Computed values

| Crystal | Space group | Method | Remark | Structural energy difference relative to the I4/mmm form [meV/atom] |
|---|---|---|---|---|
| monoclinic Nb2O5 | P2/m | PBEsol | - | -121.4 |
| orthorhombic Ta2O5 | Pmmn | r2SCAN | doubtful: it includes the strain energy of another functional's geometry | -162.8 |